Relaxed structures from a DFT study of the reaction Ni(CH2CHCH2)(Cp)* → Ni(CH2CHCH2)* + (Cp)* on Ni-terminated δ-Ni2Si(100) (axes b < a < c) precovered with 2.9 N(CH3)2 per nm²

They can include metastable forms and reference structures, such as a clean host or a free molecule. Learned potentials proposed many of the starting structures, and made any amorphous part.

A slab (C6H18N3Ni48Si24), relaxed in rev-vdW-DF2 with the first 32 atoms held:
99
Lattice="10.2355 0 0 -0.551 10.2207 0 0 0 25" pbc="T T F"
Ni 0.311 1.679 6
Ni 7.85 4.234 6
Ni 5.154 6.789 6
Ni 2.457 9.344 6
Ni 4.737 0.949 6.646
Ni 2.041 3.504 6.646
Ni 9.58 6.059 6.646
Ni 6.883 8.614 6.646
Si 9.008 0.055 6.872
Si 6.311 2.61 6.872
Si 3.615 5.165 6.872
Si 0.918 7.72 6.872
Si 2.542 1.332 7.232
Si -0.155 3.887 7.232
Si 7.384 6.443 7.232
Si 4.687 8.998 7.232
Ni 8.507 2.226 7.459
Ni 5.81 4.782 7.459
Ni 3.114 7.337 7.459
Ni 0.417 9.892 7.459
Ni 6.777 0.401 8.104
Ni 4.081 2.956 8.104
Ni 1.384 5.511 8.104
Ni 8.923 8.067 8.104
Ni 0.762 2.154 8.508
Ni 8.3 4.709 8.508
Ni 5.604 7.264 8.508
Ni 2.907 9.819 8.508
Ni 9.268 0.329 9.154
Ni 6.571 2.884 9.154
Ni 3.874 5.439 9.154
Ni 1.178 7.994 9.154
Si 2.303 3.774 9.318
Si 9.833 6.334 9.286
Si 5.006 1.205 9.358
Si 7.124 8.896 9.366
Si 8.744 2.472 9.776
Si 6.037 5.018 9.778
Si 3.34 7.572 9.78
Si 0.646 10.136 9.786
Ni 2.782 1.578 9.906
Ni 0.094 4.147 9.893
Ni 7.613 6.697 9.898
Ni 4.912 9.239 9.985
Ni 7.213 0.85 10.534
Ni 9.3 8.532 10.53
Ni 4.498 3.341 10.587
Ni 1.818 5.956 10.612
Ni 0.353 1.731 11.044
Ni 7.91 4.273 11.041
Ni 5.191 6.852 11.01
Ni 2.51 9.363 11.035
Ni 9.563 6.043 11.495
Ni 4.695 0.916 11.614
Ni 2.03 3.487 11.553
Ni 6.85 8.594 11.625
Si 3.557 5.063 12.121
Si 0.853 7.667 12.068
Si 2.521 1.333 12.217
Ni 8.504 2.215 12.24
Si 6.256 2.559 12.176
Si -0.152 3.887 12.204
Ni 5.803 4.774 12.157
Si 7.389 6.434 12.215
Ni 0.394 9.877 12.2
Ni 3.071 7.252 12.297
Si 8.408 10.205 12.336
Si 4.697 9.008 12.394
Ni 6.787 0.429 12.876
Ni 8.927 8.014 12.884
Ni 4.072 2.938 13.049
Ni 1.286 5.482 13.043
N 3.95 8.166 13.866
H 5.503 6.736 14.108
H 2.412 9.602 14.15
H 9.62 7.132 14.675
C 4.797 7.313 14.718
C 3.002 8.886 14.733
N 0.929 5.699 14.817
N 4.259 2.917 14.871
H 5.881 4.265 14.873
H 2.313 8.156 15.194
H 2.679 1.587 15.287
C -0.281 6.288 15.331
H 4.156 6.61 15.275
H 2.526 4.468 15.385
H 9.112 5.566 15.367
H 5.364 7.933 15.436
H 3.55 9.421 15.526
C 5.352 3.582 15.551
C 3.541 2.055 15.78
C 1.61 4.9 15.81
H 6.089 2.849 15.945
H 4.201 1.258 16.182
H 0.967 4.071 16.177
H 4.978 4.16 16.423
H -0.127 6.684 16.354
H 3.175 2.624 16.66
H 1.873 5.517 16.695
